DFT results

compound & functional & work of separation [J/m²] & shortest distance across [Å] & interface dipole [eV] \\
\hline
film of cubic NaCl (100) on orthorhombic BaSiN$_2$ (010), coincidence cell 2 & r2SCAN+rVV10 & 0.385 & 2.61 & 1.27 \\